{"compound": "trigonal Ge₂Sc₂Te₅", "space_group": "P3̄m1, trigonal", "system": "P3̄m1 configuration, 29% heteroatomic pairs", "method": "PBE", "theoretical band-gap energy [eV]": 0.68}
{"compound": "CdZnS2", "space_group": "Cm", "system": "+3.6% shear strain between [100] and [010]", "method": "PBEsol", "theoretical band-gap energy [eV]": 1.39}